{"formula": "Au₃FeTi₄", "sg": "P4/mmm, #123", "case": "+1.5% biaxial (110) strain at constant perpendicular cell length", "xc": "EAM (force field)", "ΔE vs. the undeformed cell [meV/atom]": 5.870, "average in-plane stress (tensile positive) [GPa]": 3.556}
{"formula": "Al₄SnRhSc", "sg": "P4/mmm, #123", "case": "+1% biaxial (100) strain at constant perpendicular cell length", "xc": "r²SCAN+SOC", "D(E) averaged from about 0.2 eV below to about 0.2 eV above E_F [states/eV per atom]": 0.306}